Computed values

1. hydroxylated MgO(111), with 13.1 bridging OH per nm², after adsorbing 4.4 HCl per nm², 0.92 nm² cell: r2SCAN+rVV10 (remark: a rebuilt layer, which a real surface needn't reach; from a provisional projection) initial-state average ICOHP of the back bonds to Mg left unbroken, for surface O that gains 1 added H neighbors -1.52 eV, ⟨ICOHP⟩ of intact O–Mg backbonds, after modification, surface O with 1 added H -0.87 eV